| Crystal | Functional | Remark | Activation barrier from the adsorbed reactant [eV] | Energy of the transition state relative to the gas-phase reactant [eV] |
|---|---|---|---|---|
| H atom transfer from adsorbed SiH₃OH to the Si-terminated Mo₅Si₃(110) surface, leaving SiH₂OH* | RPBE//rev-vdW-DF2 | only an estimate, as no saddle converged | 0.34 | -0.34 |